* T′-CuLa2O4 [I4/mmm]: r2SCAN+U G-modulus 65 GPa, Young's modulus of elasticity 169 GPa; vs experiment: CuLa2O4 (Cmce): shear modulus 62.92 GPa (ceramic, corrected to zero porosity), Young's modulus 152 GPa (ceramic, corrected to zero porosity)
* Ba3H5I [Cmcm]: r²SCAN mean atomic volume 22.0 Å^3/atom
* PbPd2La(1 1 1) [Fm-3m]: r²SCAN (remark: perhaps lowered by a distortion) surface formation energy 0.79 J/m2
* beta-GeTe: r2SCAN+rVV10 density 6.33 g cm⁻³, E_compound − E_competing phases 49 meV/atom, cohesive energy per atom 3.30 eV/atom; vs experiment: density 6.14 g/cm³ (halite); GeTe (R3m): cohesive energy 589 kJ/mol (heats of formation)
* IrAgS2 [P21/m]: r2SCANh heat of formation -0.46 eV/atom
* Cr2VB4 [Immm]: r²SCAN largest local moment 1.23 Bohr magnetons, μ_0M_s 0.00 T, abs(P(EF)) 0.00 %, energy advantage of parallel spin alignment over the best alternative arrangement -41 meV per magnetic atom
* Bi7PbNaSi6O24(0001) [P3]: r²SCAN (remark: may be polar) surface formation energy 0.79 J/m2
* AlCaLiN2(1 1 -1) [P21/c]: r²SCAN surface formation energy 1.27 J/m2
* Co5Na2O10 [P1]: r2SCAN+U+rVV10 bulk modulus B0 87 GPa
* Pb3CdS4 [R-3m]: r2SCAN+rVV10 G-modulus 27 GPa, Young's modulus of elasticity 72 GPa
* Ge2TeSe [R-3m]: HSE06 calculated minimum vertical gap between the valence and conduction bands 0.48 eV, calculated SOC-corrected band gap 0.36 eV
* Pt11Mg5Ge2 [P4/mmm]: r²SCAN net magnetization 0.00 Bohr magnetons per atom
* SrSn2O3 [Ibca]: HSE06 mean atomic volume 20.9 Å^3/atom
* Ag2As2O7 [Fd-3m]: r²SCAN density 6.90 g cm⁻³, E_compound − E_competing phases 92 meV/atom, cohesive energy per atom 3.67 eV/atom, N(EF) 0.04 per eV per atom
* PtCaSi [P213]: r²SCAN G-modulus 24 GPa, Young's modulus of elasticity 65 GPa
* SnAg4Ge3P4H12I8Br4 [P1]: HSE06 heat of formation -0.31 eV/atom
* Sn2ZrMg2Se8(1 0 0) [P212121]: r²SCAN surface formation energy 0.27 J/m2
* RbKLi2O2 [Pcca]: r2SCAN+rVV10 G-modulus 22 GPa, Young's modulus of elasticity 57 GPa
* RuSr2H6 [Fm-3m]: r²SCAN bulk modulus B0 53 GPa
* Sr3WO6 [P21/c]: r2SCANh heat of formation -2.97 eV/atom
* Ag12Hg6SnGe6S23 [P1]: r2SCANh mean atomic volume 23.2 Å^3/atom
* chalcopyrite LiGaTe2 [I-42d]: the study of doping limits (r2SCAN+rVV10, against HSE06's band edges) n-type pinning energy below the CBM 0.90 eV
* Ir8Pb3Sr9O36 [R3]: HSE06 calculated bandgap energy 1.74 eV
* GaPdBa2SiP [Pmm2]: r2SCAN+rVV10 mean atomic volume 25.2 Å^3/atom